{"compound": "Ca5O6H2", "space_group": "P-3m1, No. 164", "method": "r2SCAN+rVV10", "nearest neighbours (O–H) [Å]": 0.96, "nearest neighbours (Ca–O) [Å]": 2.31}
{"compound": "monoclinic HfO2", "space_group": "P2_1/c, No. 14", "system": "defect pair of Sc substituting for Hf and W substituting for Hf (Sc_{Hf}–W_{Hf})", "method": "HSE06 hybrid DFT", "remark": "shallow levels aren't counted", "highest stable charge [e]": 2, "lowest stable charge [e]": -2}